First-principles data

crystal & method & remark & reaction energy for separately adsorbed reactants and products [eV] \\
\hline
C$_2$H$_5$* dissociation to C$_2$H$_4$* + H* at the (110) surface of molybdenum & RPBE//rev-vdW-DF2 & not checked against measurements & -0.42 \\